Simulation summary

compound & symmetry & system & method & result \\
\hline
RhBaSi & P4/nmm, No. 129 & - & DFT-PBE & density 5.24 g/cm³; energy above competing phases -41 meV/atom; cohesive energy 4.83 eV/atom; states at Fermi level 0.77 per eV per atom \\
NbHfLaO6 & P312, No. 149 & - & DFT-PBE & density 6.41 g/cm³; energy above competing phases 53 meV/atom; cohesive energy 7.25 eV/atom \\
AgRb2SbTe4 & Fddd, No. 70 & - & r2SCAN+rVV10 & density 5.09 g/cm³; cohesive energy 2.76 eV/atom; states at Fermi level 0.017 per eV per atom \\
AlGd3O6 & Cmc21, No. 36 & - & DFT (r2SCAN) & density 7.24 g/cm³; energy above competing phases 12 meV/atom; cohesive energy 6.91 eV/atom \\
PdNa2P2 & Pbca, No. 61 & - & r2SCAN+rVV10 & density 3.99 g/cm³; energy above competing phases 25 meV/atom; cohesive energy 3.32 eV/atom \\
NiCa2Ge6 & C2/m, No. 12 & - & DFT (r2SCAN) & density 5.39 g/cm³; energy above competing phases 31 meV/atom; cohesive energy 3.98 eV/atom; states at Fermi level 0.25 per eV per atom \\
Os7Ta11Gd2 & P2/m, No. 10 & - & DFT (r2SCAN) & density 17.45 g/cm³; cohesive energy 7.88 eV/atom; states at Fermi level 0.49 per eV per atom \\
SnCo2Sc6 & Immm, No. 71 & - & DFT-PBE & density 4.59 g/cm³; energy above competing phases -16 meV/atom; cohesive energy 4.62 eV/atom; states at Fermi level 0.67 per eV per atom \\
Li2TlCuO3 & P3m1 & - & DFT (r2SCAN) & density 6.26 g/cm³; energy above competing phases 124 meV/atom; states at Fermi level 0.26 per eV per atom \\
FeNaP & P4/nmm, No. 129 & - & DFT (r2SCAN) & density 3.56 g/cm³; energy above competing phases -70 meV/atom; cohesive energy 3.53 eV/atom \\
TaMn6Ir6 & I4/mmm & - & DFT (r2SCAN) & density 15.06 g/cm³; energy above competing phases 52 meV/atom; cohesive energy 5.85 eV/atom; states at Fermi level 0.62 per eV per atom \\
Ni4Si7B2 & P-42m, No. 111 & - & DFT-PBE & density 4.56 g/cm³; energy above competing phases 208 meV/atom; cohesive energy 5.00 eV/atom; states at Fermi level 0.25 per eV per atom \\
ZrScAsTe & R3m, No. 160 & - & DFT (r2SCAN) & density 6.26 g/cm³; cohesive energy 5.09 eV/atom; states at Fermi level 0.06 per eV per atom \\
monoclinic Cr5Te8 & C2/m & - & DFT-PBE & density 6.43 g/cm³; energy above competing phases -8 meV/atom; cohesive energy 3.27 eV/atom; states at Fermi level 0.33 per eV per atom \\
AuKS2 & P4/mbm, No. 127 & - & DFT (r2SCAN) & density 5.02 g/cm³; energy above competing phases -25 meV/atom; cohesive energy 3.25 eV/atom \\
AuLiF4 & P21/c, No. 14 & - & DFT (r2SCAN) & density 5.63 g/cm³; energy above competing phases 59 meV/atom; cohesive energy 3.28 eV/atom \\
CaIBr & I4/m, No. 87 & - & r2SCAN+rVV10 & density 3.40 g/cm³; energy above competing phases 20 meV/atom; cohesive energy 3.77 eV/atom \\
Cs2AgPtCl5 & P4/mmm & - & DFT (r2SCAN) & density 4.57 g/cm³; energy above competing phases 12 meV/atom; cohesive energy 3.23 eV/atom \\
Sr2CuWO6 & I4/m & - & DFT (r2SCAN) & density 6.94 g/cm³ \\
Rb8As2Te9 & P-1, No. 2 & - & r2SCAN+rVV10 & density 4.59 g/cm³; energy above competing phases 35 meV/atom; cohesive energy 2.71 eV/atom \\
CuCsTe2 & Pmmm, No. 47 & - & DFT (r2SCAN) & density 4.76 g/cm³; energy above competing phases 56 meV/atom; cohesive energy 2.85 eV/atom; states at Fermi level 0.242 per eV per atom \\
GaLiSi2O6 & Aea2, No. 41 & - & DFT (r2SCAN) & density 2.92 g/cm³; energy above competing phases 27 meV/atom; cohesive energy 5.78 eV/atom \\
PdNi4O5 & R-3m, No. 166 & - & r2SCAN+U & density 7.28 g/cm³; energy above competing phases 108 meV/atom \\
MnRhO4 & Cmmm & - & DFT (r2SCAN) & density 6.26 g/cm³; energy above competing phases 36 meV/atom; cohesive energy 4.78 eV/atom; states at Fermi level 0.34 per eV per atom \\
GaCo3 & Fm-3m, No. 225 & - & DFT (r2SCAN) & density 8.96 g/cm³; cohesive energy 4.34 eV/atom; states at Fermi level 0.759 per eV per atom \\
BiVSc & I4/mmm, No. 139 & - & DFT-PBE & density 8.04 g/cm³; energy above competing phases 272 meV/atom; cohesive energy 4.19 eV/atom; states at Fermi level 0.93 per eV per atom \\
BaFe3O6 & Cmcm & - & r2SCAN+rVV10 & density 4.69 g/cm³; energy above competing phases 142 meV/atom; cohesive energy 5.30 eV/atom \\
PSI & P21/c, No. 14 & - & rev-vdW-DF2 & density 3.78 g/cm³; energy above competing phases -11 meV/atom \\
MnCo2Li5O8 & C2/m, No. 12 & - & r2SCAN+U & density 4.32 g/cm³; energy above competing phases 41 meV/atom \\
Pd2GdSi2 & I4/mmm, No. 139 & - & DFT (r2SCAN) & density 8.25 g/cm³; energy above competing phases -79 meV/atom; cohesive energy 5.27 eV/atom; states at Fermi level 0.43 per eV per atom \\
RhFeSr2O6 & P4/mmm, No. 123 & - & DFT (r2SCAN) & density 6.07 g/cm³; energy above competing phases 24 meV/atom; cohesive energy 5.12 eV/atom; states at Fermi level 0.27 per eV per atom \\
cubic antiperovskite Sr3SiO & Pm-3m & no spin & DFT (r2SCAN) & density 3.99 g/cm³; cohesive energy 4.05 eV/atom \\